r2SCAN+rVV10 run on MnP-type PdGe (Pnma) finished: spectral width of the hyperbolic region = 0.00 eV, C* value in CIELAB colour space = 1, lightness L* = 79, a* value = -1, CIE b* = 0.0, lowest plasma energy ħω_p over all polarisations = 4.62 eV
the bands' velocities (r2SCAN, with PBEsol's spin-orbit correction) run on Ca2IrPdP2 (Pmc2_1) finished: ħω_p (r2SCAN, incl. any SOC correction) = 2.39 eV
strained cells' stresses (r2SCAN+rVV10) run on rucklidgeite (PbBi2Te4) (R-3m), temperature: 600, bands: hse06, carriers: holes, doping: 19 finished: longitudinal elastic constant supplied to AMSET = 62 GPa
a calculation of effective masses (r2SCAN on HSE06's structure, without spin-orbit coupling) run on α-bismuth niobate finished: electron DOS mass = 4.30 mₑ, hole DOS mass = 5.23 mₑ, mean hole effective mass mh* = 3.44 mₑ, minimum energy separation to the next conduction band for states near the CBM = 0.00 eV, electron effective mass in the lightest direction = 1.09 mₑ, effective electron mass mn* in the direction of largest mass = 2.45 mₑ